First-principles data

formula, symmetry, theory, volume [Å³/atom]
Ag1 As1 In2 Se2, I-4m2, WC, 27.6